DFT results

Formula  Symmetry  System  Method  Remark  Result
dissociative electron ionisation of an isolated TiOF molecule giving neutral TiO, F⁺ and 2 outgoing electrons  -  -  PBE0-D3(BJ)//ωB97X-D3(BJ)  not checked against measurements  thermodynamic threshold energy at 0 K 23.11 eV
V_N near the Si3N4/GaN interface on the polar faces of GaN  -  1.2 Å into the amorphous Si3N4 from interface 1, the Ga face, (0001), of GaN against Si3N4, total charge +2, reaction: H in the N vacancy → the vacancy + H on a nearby anion  HISS + transition-state theory with a kT/h prefactor  one path at one site in one model; a higher saddle may be missing; more than one step, with one saddle converged; the products have a lower arrangement; not checked against measurements  log10 of the backward rate constant in s⁻¹, including ZPE correction, at 125 °C -17.0; log10 of the backward rate constant in s⁻¹, including ZPE correction, at 400 °C -4.5
tetragonal TiAl3 (titanium trialuminide)  I4/mmm  vacancy-mediated silver diffusion, Al-substitutional, in a pair with V_Al, rich limits at Δμ_i = 0 or zero vacancy formation energy, whichever is reached first, without other compounds  PBEsol on r²SCAN geometries  the same calculation in r2SCAN missed its lab check; diffusion in real samples may be far faster  diffusion activation energy at the equilibrium vacancy concentration under Ti-rich conditions 2.87 eV; diffusion activation energy at the equilibrium vacancy concentration under Al-rich conditions 3.41 eV
near-interfacial V_O in an amorphous HfO2/InGa3Zn2O8 bilayer, both layers amorphous  -  2.0 Å into the amorphous HfO2 from interface 2, total charge 0, reaction: the O vacancy + H2 → 2 H on its cations  r2SCAN meta-GGA  one path at one site in one model; may include a change elsewhere in the stack; only H's modes are counted; not checked against measurements  ZPE correction to E_a,fwd with ordinary hydrogen (protium) -0.081 eV; zero-point correction to the forward migration or reaction barrier for ²H -0.058 eV; ZPE(transition state) − ZPE(final state) for hydrogen -0.056 eV; ΔZPE‡_rev (D) -0.040 eV; ZPE correction to the reaction energy (H) -0.025 eV; zero-point energy contribution to ΔE of reaction, with deuterium -0.018 eV